[ωB97X-D3(BJ)] gaseous ReO3(NH2)⁺, doublet, cation of: amidotrioxorhenium: zero-point vibrational energy (ZPVE) = 0.927 eV, lowest normal-mode frequency (harmonic) = 68 1/cm, highest harmonic frequency ω_max = 3512 1/cm
[ωB97X-D3(BJ)] gaseous ZnH2⁺, doublet, cation of: zinc dihydride: zero-point vibrational energy (ZPVE) = 0.167 eV
[ωB97X-D3(BJ)] gaseous W(CO)(PH3)⁻, doublet, anion of: carbonyl(phosphine)tungsten: zero-point vibrational energy (ZPVE) = 0.955 eV, lowest normal-mode frequency (harmonic) = 121 1/cm, highest harmonic frequency ω_max = 2351 1/cm
[ωB97X-D3(BJ)] gaseous SbH2(OMe)⁺, doublet, cation of: dihydrido(methoxo)antimony: zero-point vibrational energy (ZPVE) = 1.510 eV, lowest normal-mode frequency (harmonic) = 113 1/cm, highest harmonic frequency ω_max = 3182 1/cm